Relaxed structures from a DFT study of a neutral B atom on Al's site in clean AlN(10-10)

They can include metastable forms and reference structures, such as a clean host or a free molecule. Learned potentials proposed many of the starting structures, and made any amorphous part.

A slab (Al79BH16N80), relaxed in r2SCAN+rVV10 with the first 48 atoms held:
176
Lattice="12.4152 0 0 0 9.9456 0 0 0 25" pbc="T T F"
H 0 4.48 6
H 3.104 4.48 6
H 6.208 4.48 6
H 9.311 4.48 6
H 0 9.453 6
H 3.104 9.453 6
H 6.208 9.453 6
H 9.311 9.453 6
H 0 2.213 6.542
H 3.104 2.213 6.542
H 6.208 2.213 6.542
H 9.311 2.213 6.542
H 0 7.186 6.542
H 3.104 7.186 6.542
H 6.208 7.186 6.542
H 9.311 7.186 6.542
Al 0 0 7.501
Al 3.104 0 7.501
Al 6.208 0 7.501
Al 9.311 0 7.501
N 0 1.898 7.501
N 3.104 1.898 7.501
N 6.208 1.898 7.501
N 9.311 1.898 7.501
Al 0 4.973 7.501
Al 3.104 4.973 7.501
Al 6.208 4.973 7.501
Al 9.311 4.973 7.501
N 0 6.871 7.501
N 3.104 6.871 7.501
N 6.208 6.871 7.501
N 9.311 6.871 7.501
Al 1.552 2.486 8.397
Al 4.656 2.486 8.397
Al 7.76 2.486 8.397
Al 10.863 2.486 8.397
N 1.552 4.385 8.397
N 4.656 4.385 8.397
N 7.76 4.385 8.397
N 10.863 4.385 8.397
Al 1.552 7.459 8.397
Al 4.656 7.459 8.397
Al 7.76 7.459 8.397
Al 10.863 7.459 8.397
N 1.552 9.357 8.397
N 4.656 9.357 8.397
N 7.76 9.357 8.397
N 10.863 9.357 8.397
N 1.548 1.88 10.175
N 4.656 1.88 10.175
N 7.763 1.88 10.175
N 10.863 1.88 10.178
Al 1.549 4.949 10.182
Al 4.656 4.949 10.182
Al 7.762 4.949 10.182
Al 10.863 4.949 10.183
N 1.55 6.853 10.176
N 4.656 6.853 10.176
N 7.762 6.853 10.176
N 10.863 6.853 10.177
Al 1.55 9.922 10.184
Al 4.656 9.922 10.183
Al 7.761 9.922 10.184
Al 10.863 9.922 10.186
Al -0.001 2.47 11.086
Al 3.101 2.471 11.075
Al 6.211 2.471 11.075
Al 9.313 2.47 11.086
N 3.102 4.367 11.082
N 6.21 4.367 11.082
N 9.313 4.366 11.089
N 12.413 4.366 11.089
Al -0.001 7.444 11.084
Al 3.102 7.444 11.079
Al 6.209 7.444 11.079
Al 9.312 7.444 11.084
N 0 9.34 11.093
N 3.103 9.339 11.086
N 6.209 9.339 11.086
N 9.312 9.34 11.093
N 3.098 1.879 12.864
N 6.213 1.879 12.864
N 9.313 1.879 12.882
N 12.414 1.879 12.882
Al 3.099 4.953 12.871
Al 6.212 4.953 12.871
Al 9.315 4.952 12.879
Al 12.411 4.952 12.879
N 3.101 6.852 12.87
N 6.211 6.852 12.87
N 9.313 6.853 12.877
N 12.414 6.853 12.877
Al 0 9.925 12.886
Al 3.102 9.925 12.876
Al 6.209 9.925 12.877
Al 9.312 9.925 12.886
Al 4.656 2.472 13.739
Al 1.554 2.469 13.77
Al 7.757 2.469 13.77
Al 10.863 2.471 13.779
N 1.548 4.365 13.766
N 4.656 4.367 13.75
N 7.763 4.365 13.766
N 10.863 4.367 13.781
Al 1.552 7.447 13.766
Al 4.656 7.444 13.756
Al 7.76 7.447 13.766
Al 10.863 7.444 13.773
N 1.554 9.342 13.779
N 4.656 9.336 13.764
N 7.757 9.342 13.779
N 10.863 9.34 13.782
N 4.656 1.87 15.519
Al 4.656 4.949 15.547
N 1.565 1.874 15.578
N 7.746 1.874 15.578
N 10.863 1.88 15.585
Al 1.545 4.948 15.564
Al 7.767 4.948 15.564
Al 10.863 4.942 15.589
N 10.863 6.848 15.574
N 1.553 6.853 15.566
N 4.656 6.85 15.554
N 7.758 6.853 15.566
Al 1.559 9.913 15.588
Al 4.656 9.914 15.566
Al 7.752 9.913 15.588
Al 10.863 9.918 15.587
Al 0.014 2.484 16.438
Al 3.138 2.487 16.403
Al 6.174 2.486 16.403
Al 9.298 2.484 16.438
N 3.1 4.368 16.409
N 6.211 4.368 16.409
Al 3.11 7.447 16.424
Al 6.201 7.447 16.424
Al 0.002 7.451 16.431
Al 9.309 7.451 16.431
N 0.005 4.37 16.462
N 9.307 4.37 16.462
N 0.002 9.337 16.46
N 3.115 9.338 16.467
N 6.196 9.338 16.467
N 9.309 9.337 16.46
N 0.045 1.854 18.277
N 3.309 1.911 18.269
N 6.002 1.911 18.269
N 9.266 1.854 18.277
Al 0.014 4.909 18.347
Al 3.104 4.856 18.279
Al 6.207 4.856 18.279
Al 9.298 4.909 18.347
N 0.014 6.824 18.28
N 3.119 6.766 18.269
N 6.192 6.766 18.269
N 9.298 6.824 18.28
Al 0.012 9.901 18.33
Al 3.167 9.932 18.345
Al 6.145 9.932 18.345
Al 9.299 9.901 18.33
B 4.656 2.645 18.599
Al 1.653 2.56 18.908
Al 7.658 2.559 18.908
Al 10.863 2.57 18.903
N 4.656 4.029 18.853
Al 4.656 7.542 18.888
Al 1.58 7.574 18.895
Al 7.731 7.574 18.895
Al 10.863 7.566 18.904
N 1.574 4.31 19.091
N 7.737 4.31 19.091
N 10.863 4.324 19.09
N 1.588 9.335 19.067
N 4.656 9.264 19.125
N 7.723 9.336 19.067
N 10.863 9.321 19.088

A slab (Al79BH16N80), relaxed in r2SCAN+rVV10 with the first 48 atoms held:
176
Lattice="12.4152 0 0 0 9.9456 0 0 0 25" pbc="T T F"
H 0 4.48 6
H 3.104 4.48 6
H 6.208 4.48 6
H 9.311 4.48 6
H 0 9.453 6
H 3.104 9.453 6
H 6.208 9.453 6
H 9.311 9.453 6
H 0 2.213 6.542
H 3.104 2.213 6.542
H 6.208 2.213 6.542
H 9.311 2.213 6.542
H 0 7.186 6.542
H 3.104 7.186 6.542
H 6.208 7.186 6.542
H 9.311 7.186 6.542
Al 0 0 7.501
Al 3.104 0 7.501
Al 6.208 0 7.501
Al 9.311 0 7.501
N 0 1.898 7.501
N 3.104 1.898 7.501
N 6.208 1.898 7.501
N 9.311 1.898 7.501
Al 0 4.973 7.501
Al 3.104 4.973 7.501
Al 6.208 4.973 7.501
Al 9.311 4.973 7.501
N 0 6.871 7.501
N 3.104 6.871 7.501
N 6.208 6.871 7.501
N 9.311 6.871 7.501
Al 1.552 2.486 8.397
Al 4.656 2.486 8.397
Al 7.76 2.486 8.397
Al 10.863 2.486 8.397
N 1.552 4.385 8.397
N 4.656 4.385 8.397
N 7.76 4.385 8.397
N 10.863 4.385 8.397
Al 1.552 7.459 8.397
Al 4.656 7.459 8.397
Al 7.76 7.459 8.397
Al 10.863 7.459 8.397
N 1.552 9.357 8.397
N 4.656 9.357 8.397
N 7.76 9.357 8.397
N 10.863 9.357 8.397
N 1.551 1.88 10.175
N 4.656 1.88 10.175
N 7.76 1.88 10.175
N 10.863 1.88 10.175
Al 1.551 4.949 10.184
Al 4.656 4.949 10.183
Al 7.76 4.95 10.184
Al 10.863 4.95 10.184
N 1.551 6.853 10.176
N 4.656 6.853 10.176
N 7.76 6.853 10.176
N 10.863 6.853 10.177
Al 1.552 9.922 10.184
Al 4.656 9.922 10.184
Al 7.759 9.922 10.184
Al 10.864 9.922 10.184
Al -0.001 2.471 11.079
Al 3.104 2.471 11.078
Al 6.208 2.471 11.079
Al 9.311 2.471 11.078
N -0.001 4.367 11.089
N 3.104 4.366 11.086
N 6.208 4.367 11.089
N 9.311 4.367 11.089
Al 0 7.444 11.082
Al 3.104 7.444 11.079
Al 6.208 7.444 11.082
Al 9.311 7.443 11.082
N 0.001 9.339 11.091
N 3.104 9.339 11.088
N 6.207 9.339 11.091
N 9.311 9.339 11.087
N 3.104 1.879 12.868
N 6.209 1.878 12.869
N 9.311 1.88 12.869
N 12.413 1.878 12.869
Al 0 4.953 12.88
Al 3.104 4.951 12.877
Al 6.208 4.953 12.88
Al 9.311 4.953 12.881
N -0.001 6.853 12.875
N 3.104 6.851 12.869
N 6.208 6.853 12.875
N 9.311 6.852 12.876
Al 0.003 9.924 12.884
Al 3.104 9.926 12.88
Al 6.205 9.924 12.884
Al 9.311 9.926 12.875
Al 1.55 2.471 13.757
Al 4.657 2.471 13.757
Al 7.761 2.472 13.761
Al 10.862 2.472 13.761
N 1.552 4.367 13.77
N 4.656 4.367 13.77
N 7.76 4.368 13.776
N 10.863 4.368 13.776
Al 1.554 7.443 13.763
Al 4.653 7.443 13.763
Al 7.76 7.445 13.767
Al 10.863 7.445 13.768
N 1.559 9.337 13.781
N 4.649 9.337 13.781
N 7.762 9.339 13.771
N 10.86 9.339 13.771
N 1.541 1.874 15.547
N 4.666 1.874 15.547
N 7.762 1.88 15.558
N 10.86 1.88 15.558
Al 1.561 4.938 15.578
Al 4.647 4.938 15.578
Al 7.76 4.946 15.582
Al 10.863 4.946 15.582
N 1.562 6.848 15.56
N 4.646 6.848 15.56
N 7.76 6.849 15.57
N 10.862 6.849 15.57
Al 1.559 9.92 15.59
Al 4.649 9.92 15.59
Al 7.764 9.92 15.573
Al 10.859 9.92 15.573
Al 3.104 2.437 16.407
Al -0.001 2.494 16.409
Al 6.209 2.494 16.409
Al 9.311 2.48 16.423
Al 0.008 7.445 16.417
Al 6.2 7.445 16.417
Al 3.104 7.474 16.42
Al 9.311 7.46 16.427
N 6.213 9.327 16.429
N 12.41 9.327 16.429
N 3.104 4.332 16.452
N 0.003 4.38 16.458
N 6.205 4.38 16.458
N 9.311 4.368 16.464
N 9.311 9.345 16.467
N 3.104 9.377 16.524
N 3.104 1.647 18.197
N 6.224 1.844 18.227
N 12.399 1.844 18.227
N 3.104 6.782 18.245
B 3.104 9.92 18.22
N 9.311 1.853 18.271
Al 0.037 4.91 18.347
Al 3.104 4.879 18.331
Al 6.17 4.91 18.347
Al 9.311 4.933 18.337
N 0.05 6.843 18.286
N 6.157 6.843 18.286
N 9.311 6.84 18.272
Al 0.05 9.912 18.266
Al 6.157 9.912 18.266
Al 9.311 9.896 18.348
Al 1.617 7.648 18.837
Al 4.59 7.648 18.837
N 1.761 9.423 18.846
N 4.446 9.423 18.846
Al 1.583 2.471 18.864
Al 4.625 2.471 18.864
Al 7.753 2.6 18.892
Al 10.87 2.6 18.892
Al 7.736 7.562 18.899
Al 10.887 7.562 18.899
N 1.572 4.227 19.069
N 4.635 4.227 19.069
N 7.749 4.353 19.092
N 10.874 4.353 19.092
N 7.708 9.317 19.081
N 10.915 9.317 19.081

A slab (Al79BH16N80), relaxed in r2SCAN+rVV10 with the first 48 atoms held:
176
Lattice="12.4152 0 0 0 9.9456 0 0 0 25" pbc="T T F"
H 0 4.48 6
H 3.104 4.48 6
H 6.208 4.48 6
H 9.311 4.48 6
H 0 9.453 6
H 3.104 9.453 6
H 6.208 9.453 6
H 9.311 9.453 6
H 0 2.213 6.542
H 3.104 2.213 6.542
H 6.208 2.213 6.542
H 9.311 2.213 6.542
H 0 7.186 6.542
H 3.104 7.186 6.542
H 6.208 7.186 6.542
H 9.311 7.186 6.542
Al 0 0 7.501
Al 3.104 0 7.501
Al 6.208 0 7.501
Al 9.311 0 7.501
N 0 1.898 7.501
N 3.104 1.898 7.501
N 6.208 1.898 7.501
N 9.311 1.898 7.501
Al 0 4.973 7.501
Al 3.104 4.973 7.501
Al 6.208 4.973 7.501
Al 9.311 4.973 7.501
N 0 6.871 7.501
N 3.104 6.871 7.501
N 6.208 6.871 7.501
N 9.311 6.871 7.501
Al 1.552 2.486 8.397
Al 4.656 2.486 8.397
Al 7.76 2.486 8.397
Al 10.863 2.486 8.397
N 1.552 4.385 8.397
N 4.656 4.385 8.397
N 7.76 4.385 8.397
N 10.863 4.385 8.397
Al 1.552 7.459 8.397
Al 4.656 7.459 8.397
Al 7.76 7.459 8.397
Al 10.863 7.459 8.397
N 1.552 9.357 8.397
N 4.656 9.357 8.397
N 7.76 9.357 8.397
N 10.863 9.357 8.397
N 1.552 1.88 10.174
N 4.656 1.88 10.174
N 7.755 1.881 10.181
N 10.868 1.881 10.181
Al 1.551 4.949 10.182
Al 4.657 4.949 10.182
Al 7.759 4.948 10.183
Al 10.864 4.948 10.183
N 1.551 6.853 10.174
N 4.656 6.853 10.174
N 7.758 6.853 10.176
N 10.865 6.853 10.176
Al 1.552 9.923 10.183
Al 4.655 9.923 10.183
Al 7.758 9.923 10.184
Al 10.865 9.923 10.184
Al 0.008 2.469 11.091
Al 3.104 2.472 11.074
Al 6.2 2.469 11.091
Al 9.311 2.472 11.081
N 0.001 4.365 11.088
N 3.104 4.368 11.082
N 6.207 4.365 11.088
N 9.311 4.367 11.086
Al 0.001 7.445 11.08
Al 3.104 7.444 11.076
Al 6.206 7.445 11.08
Al 9.311 7.444 11.078
N 0.002 9.342 11.09
N 3.104 9.337 11.084
N 6.205 9.342 11.09
N 9.311 9.34 11.085
N 0.023 1.88 12.897
N 3.104 1.871 12.856
N 6.185 1.88 12.897
N 9.311 1.881 12.873
Al 0.003 4.953 12.876
Al 3.104 4.958 12.869
Al 6.204 4.953 12.876
Al 9.311 4.952 12.876
N 0.004 6.853 12.871
N 3.104 6.856 12.867
N 6.204 6.853 12.871
N 9.311 6.851 12.869
Al 0.006 9.924 12.883
Al 3.104 9.921 12.873
Al 6.201 9.924 12.883
Al 9.311 9.925 12.875
Al 1.593 2.476 13.782
Al 4.615 2.476 13.782
Al 7.753 2.474 13.759
Al 10.87 2.474 13.759
N 1.557 4.362 13.756
N 4.651 4.362 13.756
N 7.758 4.368 13.766
N 10.865 4.368 13.766
Al 1.555 7.438 13.769
Al 4.652 7.438 13.769
Al 7.758 7.443 13.758
Al 10.864 7.443 13.758
N 1.556 9.344 13.781
N 4.651 9.344 13.781
N 7.759 9.338 13.763
N 10.864 9.337 13.764
Al 1.593 0.008 15.58
Al 4.615 0.008 15.58
N 1.73 1.947 15.63
N 4.477 1.947 15.63
N 7.733 1.875 15.552
N 10.89 1.875 15.552
Al 1.568 4.88 15.57
Al 4.64 4.88 15.57
Al 7.756 4.943 15.571
Al 10.867 4.943 15.571
N 1.565 6.796 15.556
N 4.643 6.796 15.556
N 7.755 6.851 15.557
N 10.868 6.851 15.557
Al 7.751 9.915 15.565
Al 10.872 9.915 15.565
Al 0.045 2.48 16.402
B 3.104 2.524 16.351
Al 6.163 2.48 16.402
Al 9.311 2.475 16.405
N 3.104 4.144 16.417
N 0.001 4.358 16.444
N 6.206 4.358 16.444
N 9.311 4.362 16.441
Al 0.018 7.447 16.403
Al 3.104 7.429 16.397
Al 6.19 7.447 16.403
Al 9.311 7.457 16.41
N 0.024 9.347 16.426
N 3.104 9.289 16.424
N 6.184 9.347 16.426
N 9.311 9.345 16.439
N 3.104 1.887 17.98
N 6.209 1.846 18.22
N 12.414 1.846 18.22
N 9.311 1.854 18.242
N 0.011 6.828 18.246
N 3.104 6.789 18.223
N 6.196 6.828 18.246
N 9.311 6.825 18.245
Al 3.104 9.927 18.235
Al 0.007 4.923 18.322
Al 3.104 4.88 18.3
Al 6.2 4.923 18.322
Al 9.311 4.924 18.319
Al 0.004 9.9 18.305
Al 6.203 9.9 18.305
Al 9.311 9.901 18.317
Al 1.582 2.581 18.758
Al 4.625 2.581 18.758
Al 7.751 2.594 18.873
Al 10.872 2.594 18.873
Al 1.569 7.577 18.867
Al 4.639 7.577 18.867
Al 7.755 7.562 18.881
Al 10.868 7.562 18.881
N 1.574 9.333 19.048
N 4.633 9.333 19.048
N 1.556 4.314 19.065
N 4.651 4.314 19.065
N 7.757 4.343 19.079
N 10.866 4.343 19.079
N 7.754 9.312 19.07
N 10.869 9.312 19.07

A slab (Al79BH16N80), relaxed in r2SCAN+rVV10 with the first 48 atoms held:
176
Lattice="12.4152 0 0 0 9.9456 0 0 0 25" pbc="T T F"
H 0 4.48 6
H 3.104 4.48 6
H 6.208 4.48 6
H 9.311 4.48 6
H 0 9.453 6
H 3.104 9.453 6
H 6.208 9.453 6
H 9.311 9.453 6
H 0 2.213 6.542
H 3.104 2.213 6.542
H 6.208 2.213 6.542
H 9.311 2.213 6.542
H 0 7.186 6.542
H 3.104 7.186 6.542
H 6.208 7.186 6.542
H 9.311 7.186 6.542
Al 0 0 7.501
Al 3.104 0 7.501
Al 6.208 0 7.501
Al 9.311 0 7.501
N 0 1.898 7.501
N 3.104 1.898 7.501
N 6.208 1.898 7.501
N 9.311 1.898 7.501
Al 0 4.973 7.501
Al 3.104 4.973 7.501
Al 6.208 4.973 7.501
Al 9.311 4.973 7.501
N 0 6.871 7.501
N 3.104 6.871 7.501
N 6.208 6.871 7.501
N 9.311 6.871 7.501
Al 1.552 2.486 8.397
Al 4.656 2.486 8.397
Al 7.76 2.486 8.397
Al 10.863 2.486 8.397
N 1.552 4.385 8.397
N 4.656 4.385 8.397
N 7.76 4.385 8.397
N 10.863 4.385 8.397
Al 1.552 7.459 8.397
Al 4.656 7.459 8.397
Al 7.76 7.459 8.397
Al 10.863 7.459 8.397
N 1.552 9.357 8.397
N 4.656 9.357 8.397
N 7.76 9.357 8.397
N 10.863 9.357 8.397
N 1.555 1.877 10.174
N 4.656 1.879 10.174
N 7.756 1.878 10.174
N 10.863 1.88 10.173
Al 4.656 4.949 10.181
Al 10.863 4.949 10.181
Al 1.555 4.95 10.183
Al 7.757 4.95 10.183
N 1.557 6.855 10.177
N 4.656 6.852 10.173
N 7.755 6.855 10.177
N 10.863 6.853 10.174
Al 1.562 9.919 10.191
Al 4.656 9.923 10.189
Al 7.749 9.919 10.191
Al 10.863 9.922 10.18
Al 0.002 2.47 11.073
Al 3.106 2.469 11.079
Al 6.206 2.469 11.079
Al 9.31 2.47 11.073
N 0.001 4.366 11.082
N 3.106 4.367 11.087
N 6.206 4.367 11.087
N 9.31 4.366 11.082
Al 0.002 7.445 11.075
Al 3.11 7.443 11.084
Al 6.201 7.443 11.084
Al 9.31 7.445 11.075
N 0.002 9.339 11.081
N 3.119 9.339 11.116
N 6.192 9.339 11.116
N 9.309 9.339 11.081
N 0.001 1.88 12.863
N 3.1 1.873 12.865
N 6.211 1.873 12.865
N 9.31 1.88 12.863
Al 3.116 4.946 12.88
Al 6.195 4.946 12.88
Al 0.002 4.952 12.87
Al 9.31 4.952 12.87
N 0.003 6.85 12.865
N 3.121 6.857 12.875
N 6.19 6.857 12.875
N 9.308 6.85 12.865
Al 0.004 9.926 12.868
Al 3.119 9.927 12.921
Al 6.192 9.927 12.921
Al 9.307 9.926 12.868
Al 1.553 2.475 13.75
Al 7.758 2.475 13.75
Al 10.863 2.472 13.748
Al 10.863 7.446 13.747
Al 4.656 2.411 13.768
N 4.656 4.317 13.772
N 1.555 4.371 13.762
N 7.756 4.371 13.762
N 10.863 4.366 13.759
Al 1.557 7.44 13.751
Al 7.754 7.44 13.751
Al 4.656 7.477 13.79
N 1.552 9.331 13.754
N 7.759 9.331 13.754
N 10.863 9.339 13.75
N 4.656 9.399 13.948
N 4.656 1.671 15.537
N 1.553 1.869 15.54
N 7.758 1.869 15.539
N 10.863 1.876 15.545
N 4.656 6.806 15.537
N 10.863 6.853 15.544
Al 1.607 9.919 15.54
B 4.656 9.938 15.546
Al 7.704 9.919 15.54
Al 10.863 9.917 15.548
Al 1.57 4.938 15.568
Al 4.656 4.922 15.559
Al 7.741 4.938 15.568
Al 10.863 4.946 15.56
N 1.577 6.859 15.555
N 7.735 6.859 15.555
N 3.293 9.412 16.315
N 6.018 9.412 16.315
Al 3.128 2.41 16.386
Al 6.184 2.41 16.386
Al 0.005 2.481 16.394
Al 9.307 2.481 16.394
N 3.119 4.308 16.427
N 6.192 4.308 16.427
N 0.005 4.369 16.433
N 9.306 4.369 16.433
Al 0.009 7.455 16.391
Al 3.15 7.497 16.369
Al 6.162 7.497 16.369
Al 9.302 7.455 16.391
N 0.027 9.342 16.408
N 9.285 9.342 16.408
N 3.116 1.849 18.237
N 6.195 1.849 18.237
N 0.004 1.854 18.23
N 9.308 1.854 18.23
N -0.001 6.823 18.23
N 3.114 6.82 18.196
N 6.197 6.82 18.196
N 9.313 6.823 18.23
Al 3.156 9.902 18.25
Al 6.155 9.902 18.25
Al 0 4.924 18.308
Al 3.109 4.917 18.288
Al 6.202 4.917 18.288
Al 9.311 4.924 18.308
Al 0.007 9.902 18.272
Al 9.304 9.902 18.272
Al 1.565 7.556 18.833
Al 7.746 7.556 18.833
Al 1.56 2.593 18.86
Al 4.656 2.607 18.879
Al 7.751 2.594 18.86
Al 10.863 2.589 18.869
Al 4.656 7.547 18.869
Al 10.863 7.568 18.861
N 1.584 9.308 18.967
N 7.727 9.308 18.967
N 10.863 9.321 19.039
N 1.558 4.343 19.064
N 7.753 4.343 19.064
N 10.863 4.338 19.072
N 4.656 4.356 19.081
N 4.656 9.292 19.079

A slab (Al79BH16N80), relaxed in r2SCAN+rVV10 with the first 48 atoms held:
176
Lattice="12.4152 0 0 0 9.9456 0 0 0 25" pbc="T T F"
H 0 4.48 6
H 3.104 4.48 6
H 6.208 4.48 6
H 9.311 4.48 6
H 0 9.453 6
H 3.104 9.453 6
H 6.208 9.453 6
H 9.311 9.453 6
H 0 2.213 6.542
H 3.104 2.213 6.542
H 6.208 2.213 6.542
H 9.311 2.213 6.542
H 0 7.186 6.542
H 3.104 7.186 6.542
H 6.208 7.186 6.542
H 9.311 7.186 6.542
Al 0 0 7.501
Al 3.104 0 7.501
Al 6.208 0 7.501
Al 9.311 0 7.501
N 0 1.898 7.501
N 3.104 1.898 7.501
N 6.208 1.898 7.501
N 9.311 1.898 7.501
Al 0 4.973 7.501
Al 3.104 4.973 7.501
Al 6.208 4.973 7.501
Al 9.311 4.973 7.501
N 0 6.871 7.501
N 3.104 6.871 7.501
N 6.208 6.871 7.501
N 9.311 6.871 7.501
Al 1.552 2.486 8.397
Al 4.656 2.486 8.397
Al 7.76 2.486 8.397
Al 10.863 2.486 8.397
N 1.552 4.385 8.397
N 4.656 4.385 8.397
N 7.76 4.385 8.397
N 10.863 4.385 8.397
Al 1.552 7.459 8.397
Al 4.656 7.459 8.397
Al 7.76 7.459 8.397
Al 10.863 7.459 8.397
N 1.552 9.357 8.397
N 4.656 9.357 8.397
N 7.76 9.357 8.397
N 10.863 9.357 8.397
N 1.547 1.871 10.166
N 4.66 1.87 10.166
N 7.759 1.88 10.171
N 10.863 1.88 10.171
Al 1.565 4.944 10.183
Al 4.643 4.944 10.183
Al 7.758 4.949 10.179
Al 10.864 4.949 10.179
N 1.57 6.861 10.177
N 4.638 6.861 10.177
N 7.758 6.85 10.172
N 10.865 6.85 10.172
Al 1.564 9.921 10.211
Al 4.644 9.921 10.211
Al 7.758 9.923 10.178
Al 10.865 9.923 10.178
Al 3.104 2.404 11.083
Al 0.002 2.474 11.066
Al 6.206 2.474 11.066
Al 9.311 2.471 11.071
N 3.104 4.313 11.086
N 0.004 4.37 11.076
N 6.203 4.37 11.076
N 9.311 4.366 11.078
Al 0.005 7.44 11.068
Al 6.202 7.44 11.068
Al 9.311 7.445 11.069
Al 3.104 7.481 11.106
N 0.001 9.33 11.067
N 6.207 9.33 11.067
N 9.311 9.338 11.075
N 3.104 9.405 11.262
B 3.104 0.008 12.846
N 3.104 1.669 12.848
N 0.002 1.872 12.848
N 6.205 1.872 12.848
N 3.104 6.809 12.846
Al 0.056 9.927 12.839
Al 6.151 9.927 12.839
N 9.311 1.876 12.859
Al 0.017 4.947 12.866
Al 3.104 4.931 12.857
Al 6.19 4.947 12.866
Al 9.311 4.955 12.864
N 0.023 6.859 12.862
N 6.184 6.859 12.862
N 9.311 6.856 12.859
Al 9.311 9.922 12.86
N 1.733 9.405 13.637
N 4.474 9.405 13.637
Al 1.573 2.407 13.726
Al 4.635 2.407 13.726
Al 7.754 2.469 13.737
Al 10.869 2.469 13.737
N 1.567 4.314 13.74
N 4.64 4.314 13.74
N 7.753 4.367 13.747
N 10.869 4.367 13.747
Al 7.748 7.444 13.737
Al 10.875 7.444 13.737
Al 1.596 7.481 13.712
Al 4.612 7.481 13.712
N 7.726 9.34 13.733
N 10.897 9.34 13.734
N 1.56 1.87 15.533
N 4.647 1.87 15.533
N 7.756 1.877 15.532
N 10.867 1.877 15.532
Al 1.558 4.938 15.532
Al 4.65 4.938 15.532
Al 7.757 4.944 15.549
Al 10.866 4.944 15.549
N 7.757 6.848 15.532
N 10.866 6.848 15.532
N 1.559 6.854 15.505
N 4.649 6.854 15.505
Al 1.597 9.92 15.499
Al 4.61 9.92 15.499
Al 7.748 9.919 15.533
Al 10.875 9.919 15.533
Al 0.008 2.48 16.381
Al 3.104 2.485 16.39
Al 6.2 2.48 16.381
Al 9.311 2.48 16.383
N 0.007 4.367 16.419
N 3.104 4.371 16.426
N 6.2 4.367 16.419
N 9.311 4.366 16.422
Al 3.104 7.448 16.382
Al 0.011 7.452 16.371
Al 6.197 7.452 16.371
Al 9.311 7.454 16.38
N 0.03 9.339 16.377
N 3.104 9.33 16.424
N 6.177 9.339 16.376
N 9.311 9.341 16.4
N 0.003 1.852 18.215
N 3.104 1.853 18.225
N 6.204 1.852 18.215
N 9.311 1.853 18.219
N 0.005 6.825 18.211
N 3.104 6.823 18.22
N 6.202 6.825 18.211
N 9.311 6.823 18.218
Al 0.004 4.925 18.293
Al 3.104 4.924 18.3
Al 6.204 4.925 18.293
Al 9.311 4.924 18.296
Al 0.012 9.898 18.267
Al 3.104 9.898 18.29
Al 6.195 9.898 18.267
Al 9.311 9.9 18.273
Al 7.756 7.564 18.845
Al 10.867 7.564 18.845
Al 1.552 2.591 18.865
Al 4.656 2.591 18.865
Al 7.757 2.59 18.856
Al 10.866 2.59 18.856
Al 1.553 7.565 18.858
Al 4.654 7.565 18.858
N 7.753 9.315 19.022
N 10.869 9.315 19.022
N 1.552 4.34 19.065
N 4.656 4.34 19.065
N 7.757 4.34 19.057
N 10.866 4.34 19.056
N 1.552 9.314 19.054
N 4.656 9.314 19.054
